tetragonal CdZnGe2P4 (I-4)
functional: TASK
theoretical band gap: 1.78 eV

orthorhombic RbY(SeO3)2 (Pnma)
functional: DFT-r2SCAN
energy of formation: -1.94 eV/atom

hexagonal Mg6IrBi2 (P-62m)
functional: DFT-r2SCAN
energy of formation: -0.29 eV/atom

LiZn2AlSe4 (I-42m)
functional: Boltzmann equation in r2SCAN
share of the lattice thermal conductivity that is tunnelling between modes at 300 K by the Boltzmann equation in r2SCAN: 0.73 %
ratio of the best direction's lattice thermal conductivity to the worst's at 300 K by the Boltzmann equation in r2SCAN: 1.09
lattice thermal conductivity in its worst direction at 300 K by the Boltzmann equation in r2SCAN: 10.53 W/(m K)
mean width of the phonons, as a share of their frequency, at 300 K by the Boltzmann equation in r2SCAN: 0.77 %
mean lattice thermal conductivity in r2SCAN at 300 K: 10.8 W/(m K)

tetragonal MnNi15Zn4 (P4/mmm)
functional: DFT-r2SCAN
volume: 11.0 Å³/atom

trigonal Sc3SeS2 (P-3m1), ISPIN = 1
functional: DFT-r2SCAN
theoretical band gap: 0.00 eV

NdCu4Be (P-6m2), (11-21) surface
functional: DFT-r2SCAN
work function: 3.62 eV

cubic HoB6 (Pm-3m), (111) surface plane
functional: DFT-r2SCAN
surface energy: 1.40 J/m2